PtSe2(0 0 1) slab in Pbca, Se termination above Pt by r2SCAN+rVV10 → cleavage energy 26.5 meV/Å², tensile surface stress averaged over directions 0.2 N/m
α-HgI2(0 0 1) slab in P42/nmc, I termination above Hg by r2SCAN+rVV10 → cleavage energy 14.7 meV/Å², tensile surface stress averaged over directions 0.1 N/m
MnGeS4 in C2/m, (100) surface, ending in 2 S over MnGe by r2SCAN+rVV10 → cleavage energy 19.9 meV/Å², tensile surface stress averaged over directions 0.1 N/m
Ta3Te2(0 0 1) slab in I4/mmm, Te termination above Ta by r2SCAN+rVV10 → cleavage energy 31.4 meV/Å², tensile surface stress averaged over directions 0.0 N/m
USb2O6(0 0 1) slab in C2/m, O termination above Sb by r2SCAN+rVV10 → cleavage energy 36.8 meV/Å², tensile surface stress averaged over directions 0.0 N/m
NbS2F2(0 0 1) slab in P-1, S termination above SF2 by r2SCAN+rVV10 → cleavage energy 17.5 meV/Å², tensile surface stress averaged over directions 0.1 N/m
NbNiTe5(0 1 0) slab in Cmcm, Te termination above 4 Te by r2SCAN+rVV10 → cleavage energy 24.8 meV/Å², tensile surface stress averaged over directions 0.1 N/m
monoclinic GaTe(2 0 -1) slab in C2/m, Te termination above Te and Te by r2SCAN+rVV10 → cleavage energy 15.8 meV/Å², tensile surface stress averaged over directions 0.1 N/m
ZnC4N6(0 0 1) slab in Pnma, N (out of C2N) termination above 2 C (out of C2N) and N by r2SCAN+rVV10 → cleavage energy 13.4 meV/Å², tensile surface stress averaged over directions -0.1 N/m
W3Te2Se4(0001) slab in P-6m2, Se termination above W, Se and Te by r2SCAN+rVV10 → cleavage energy 15.5 meV/Å², tensile surface stress averaged over directions 0.0 N/m
SnTe2S6(2 0 -1) slab in C2/m, 2 S termination above S by r2SCAN+rVV10 → cleavage energy 18.5 meV/Å², tensile surface stress averaged over directions 0.2 N/m
SnS2 in P63/mmc, (0001) surface, ending in S over Sn by r2SCAN+rVV10 → cleavage energy 10.1 meV/Å², tensile surface stress averaged over directions -0.1 N/m
Cu(IO3)2(0 0 1) slab in P21/m, 2 O termination above I by r2SCAN+rVV10 → cleavage energy 40.3 meV/Å², tensile surface stress averaged over directions 0.1 N/m
Hf2Zr3P2Te4(0001) slab in R-3m, Te termination above Hf by r2SCAN+rVV10 → cleavage energy 22.9 meV/Å², tensile surface stress averaged over directions 0.1 N/m
NbS3-HP in P21/m, (10-1) surface, ending in S over 2 S by r2SCAN+rVV10 → cleavage energy 24.1 meV/Å², tensile surface stress averaged over directions 0.1 N/m